Computed values

[hybrid DFT (HSE06)] MgTiPdIn (space group F-43m): volume = 18 Å³/atom
[PET-OMat-S (machine-learned potential)] Hf3Zn2In (space group P4/mmm): lowest optical phonon at the zone centre (negative if imaginary) = 61.26 cm⁻¹
[vdW-DF3-opt2] MgCdHg₂Te₄ (space group P4̄2m, no. 111) (remark: without LO-TO splitting): highest zone-center phonon frequency = 242 cm-1
[OFR2] Ni₂Ag₂SnSb (space group P4mm, no. 99) (remark: doubtful): density of states within about 0.2 eV of the Fermi level = 0.440 states/eV per atom
[r2SCAN+rVV10] titanium nitride bromide (space group R3̄m, no. 166), in the ZrNBr lattice: theoretical band gap = 1.2 eV
[DFT (PBEsol)] RbKNaTiOF5 (space group Imm2) (remark: doubtful: the cell and its end members may not have kept one structure): energy of mixing from K2NaTiOF5 and Rb2NaTiOF5 in the I4mm structure = 1.284 meV/atom
[DFT (LDA)] MgZnCdO₃ (space group P1, no. 1): volume = 13 Å³/atom
[vdW-DF-C09] BaIr₂Cu (space group R3m, no. 160): density of states within about 0.2 eV of the Fermi level = 1.068 states/eV per atom, mean Fermi velocity = 2.432 10⁵ m/s
[GW (G0W0 from r2SCAN)] Mg₂Cd₃Se₅ (space group R3̄m, no. 166): theoretical band gap = 0.9 eV
[DFT (PBEsol)] Cs₂OsO₂Br₄ (space group C2/m, no. 12): mean electronic relative permittivity = 3.245, long-wavelength refractive index (mean over directions) = 1.801
[DFT (PBEsol)] B4PAsSb2 (space group I-42m), +3% biaxial strain in the (001) plane: volume = 16 Å³/atom
[DFT (r2SCAN)] Ga₃Al₅P₈ (space group P3m1, no. 156) (remark: without LO-TO splitting): highest zone-center phonon frequency = 482 cm-1